DFT results

Within scalar-relativistic r2SCAN, an isolated neutral K–Xe atom pair (lowest state identified, negative values mean the xenon end is negative) is found to have an electric dipole moment at an internuclear distance of 1.2 Å of 0.10 D, an electric dipole moment at an internuclear distance of 1.3 Å of 0.25 D, an electric dipole moment at an internuclear distance of 1.4 Å of -0.52 D, an electric dipole moment at an internuclear distance of 1.5 Å of -1.78 D, an electric dipole moment at an internuclear distance of 1.6 Å of -2.23 D and an electric dipole moment at an internuclear distance of 1.8 Å of -1.33 D.

gaseous Sn(NEtMe)2 was studied in PBE0-D3(BJ), where its μ equals 0.39 D, its E(HOMO) equals -5.70 eV, its calculated HOMO-LUMO energy gap equals 4.24 eV, its vibrational zero-point energy equals 577.5 kJ/mol, its standard-state entropy at 298 K equals 473 J/(mol K) and its ω of the strongest IR band (harmonic) equals 2974 1/cm.

gaseous CoCp(chd) (chd: 1,3-cyclohexadiene) was studied in PBE0-D3(BJ), where its μ equals 0.43 D, its E(HOMO) equals -5.69 eV, its calculated HOMO-LUMO energy gap equals 5.39 eV, its vibrational zero-point energy equals 552.2 kJ/mol, its standard-state entropy at 298 K equals 416 J/(mol K) and its ω of the strongest IR band (harmonic) equals 3024 1/cm.

Within rev-vdW-DF2, gaseous Rh(nbd)(C5H5) (from the crystal with space group C2/c, 8 formula units per primitive cell, hypothetical packing copied from the Co analogue, an ordered model of a disordered crystal) is found to have a μ of 0.38 D and a mean distance between bonded rhodium and carbon atoms of 2.196 angstrom.

gaseous La(SiH3)3 was studied in PBE0-D3(BJ), where its μ equals 2.13 D, its E(HOMO) equals -6.35 eV, its calculated HOMO-LUMO energy gap equals 3.75 eV, its vibrational zero-point energy equals 177.4 kJ/mol, its standard-state entropy at 298 K equals 467 J/(mol K) and its ω of the strongest IR band (harmonic) equals 822 1/cm.

Within PBE0-D3(BJ), gaseous InMe2(NH2) is found to have a μ of 0.43 D, an E(HOMO) of -6.58 eV, a calculated HOMO-LUMO energy gap of 6.01 eV, a vibrational zero-point energy of 249.8 kJ/mol, a standard-state entropy at 298 K of 380 J/(mol K) and an ω of the strongest IR band (harmonic) of 592 1/cm.

Within ωB97X-D3(BJ), gaseous RhH(CH3)Cl(CO)2 is found to have a μ of 4.16 D.

Within PBE0-D3(BJ), gaseous AlMe3(NMe3) is found to have a μ of 4.72 D, an E(HOMO) of -6.75 eV, a calculated HOMO-LUMO energy gap of 6.33 eV, a vibrational zero-point energy of 604.8 kJ/mol, a standard-state entropy at 298 K of 464 J/(mol K) and an ω of the strongest IR band (harmonic) of 728 1/cm.